Computed values

| Formula | Symmetry | System | Functional | Remark | Result | lab value |
|---|---|---|---|---|---|---|
| NbRh2Al | #225 | - | r2SCAN | - | volume 14.9 Å³ per atom | - |
| NbSn3S2Se6 | P3m1 | - | HSE06+D3(BJ) | - | volume 22.5 Å³ per atom | - |
| As2O2S | #15 | - | r2SCAN | doubtful: it relaxed to a cell whose proportions differ from the given one's by over 8% | energy of formation -0.74 eV per atom | - |
| ordered Mg0.75Hg0.25Te | #215 | pressurized to 6 GPa | PET-OMAD-S (machine-learned potential) | - | volume 29.7 Å³ per atom | - |
| NiPtSi4 | #123 | - | r2SCAN | - | density 6.977 g/cm³; mean distance to the nearest neighbour 2.381 Å; mean distance from Ni to its 8 nearest neighbours 2.361 Å; mean distance from Pt to its 8 nearest neighbours 2.479 Å | - |
| LiBiTi2O6 | #25 | - | TASK | - | calculated smallest direct gap 4.140 eV | - |
| KBiSeTe | R3m | - | PBEsol | - | shear modulus (Hill average) 17.61 GPa; Young's modulus (Hill average) 44.43 GPa; elastic constant C11 59.47 GPa; elastic constant C12 16.99 GPa; elastic constant C13 20.34 GPa | - |
| AgHSe | #39 | under biaxial strain of +3% in the (100) plane | r2SCAN+D3(BJ) | - | longest distance from H to its first shell of neighbours 1.471 Å; strain normal to the (100) plane -2.960 % | - |
| HgMn3Se3Te | #156 | - | HSE06 | not the ground state | net moment 1.88 μB per atom | - |
| Mg3ZnS3Se | #156 | - | MACE-MPA-0 (machine-learned potential) | without LO-TO splitting | top optical phonon 370 cm⁻¹ | - |
| MoCoNi2Al2 | #139 | - | PBEsol | - | density of states within about 0.4 eV of the Fermi level 0.699 states/eV per atom; spin polarisation near the Fermi level -0.65 %; shear modulus (Hill average) 83.95 GPa; Young's modulus (Hill average) 221.1 GPa; highest zone-centre vibration of the computed cell 398.9 cm⁻¹; largest spin moment on one atom 0.233 μB | - |
| CdAlSbTe | #160 | - | r2SCAN | doubtful | lattice thermal conductivity along the c axis at 300 K 7.176 W/(m K) | - |
| Hf3Si2 | #127 | under biaxial strain of +0.5% in the (001) plane | vdW-DF-cx | - | volume 17.8 Å³ per atom | - |
| TaIrAl | #74 | - | PBEsol | - | volume 15.1 Å³ per atom | - |
| VInSbF6 | #143 | under biaxial strain of -1% in the (0001) plane | r2SCAN | - | net moment 0.33 μB per atom | - |
| RhPd3 | I4/mmm | - | HSE06 | - | density of states within about 0.2 eV of the Fermi level 0.533 states/eV per atom; spin polarisation near the Fermi level -70.36 %; largest spin moment on one atom 1.580 μB | - |
| T′-La2CuO4 | #139 | under biaxial strain of -1.5% in the (100) plane | r2SCAN | - | lattice constant c 12.43 Å; density 6.805 g/cm³; mean distance to the nearest neighbour 2.197 Å; shortest distance from La to its first shell of neighbours 2.357 Å; longest distance from La to its first shell of neighbours 2.370 Å; strain normal to the (100) plane 1.399 % | unstrained La2CuO4 (Cmce): density = 7.03 g/cm³ (single crystal, annealed in N2); unstrained La2CuO4 (tetragonal, I4/mmm): a = 3.814, c = 13.15 Å (tetragonal approximation of orthorhombic structure) |
| CN | #58 | under biaxial strain of -4.5% in the (010) plane | PBEsol+D3 | - | calculated band gap 4.04 eV | - |
| InGa3As3Sb | #6 | - | r2SCAN | - | lowest optical phonon at the zone centre (negative if imaginary) 44.59 cm⁻¹ | - |
| TaIr2In | #225 | - | HSE06 | - | volume 16.5 Å³ per atom | - |
| Zr2WTa3 | #166 | - | vdW-DF2 | - | volume 21.1 Å³ per atom | - |
| Ta5W | #12 | - | r2SCAN+D3(BJ) | - | density of states within about 0.2 eV of the Fermi level 1.050 states/eV per atom | - |
| Sb4Se3 | #166 | -2% strain applied along the [1-100] axis | rev-vdW-DF2 | - | energy relative to the unstrained cell 1.991 meV/atom; uniaxial stress, positive in tension -1.055 GPa | - |
| ZrS2 | #11 | - | r2SCAN | - | shear modulus (Hill average) 40.24 GPa; Young's modulus (Hill average) 103.6 GPa; Poisson's ratio (Hill average) 0.287; longitudinal speed of sound in a polycrystal 5.674 km/s; transverse speed of sound in a polycrystal 3.099 km/s | - |
| La6P4TeSe | #12 | - | optB86b-vdW | doubtful: it includes the strain energy of another functional's geometry | energy of formation -1.74 eV per atom | - |
| Mg2SnGeO6 | #12 | - | PBEsol | without LO-TO splitting | top optical phonon 689 cm⁻¹ | - |
| MoPd2 | #63 | - | r2SCAN | - | resistivity at 300 K 16.3 μΩ cm | - |
| Cu2MnSnTeSe3 | #8 | - | PBEsol+DMFT | - | largest lasting moment of a d shell in the paramagnet 4.409 μB; largest instantaneous moment of a d shell 4.457 μB | - |
| LaSc2S3 | #164 | - | PBEsol | - | elastic constant C33 148.6 GPa; elastic constant C44 85.69 GPa; Drude plasma energy (mean over directions) 5.431 eV; Drude plasma energy (in the basal plane) 5.276 eV; Drude plasma energy (along c) 5.727 eV; resistivity times mean free path, ρλ (mean over directions) 11.85 10⁻¹⁶ Ω m² | - |
| Ag2Au4In | Cm | - | HSE06 | - | calculated band gap 0.00 eV | - |
| Zr3WSSe7 | #6 | - | LDA | doubtful: it includes the strain energy of another functional's geometry | energy of formation -1.02 eV per atom | - |
| Ca3Hf2ZrO9 | Cmmm | - | SevenNet-l3i5 (machine-learned potential) | - | energy of formation -3.19 eV per atom | - |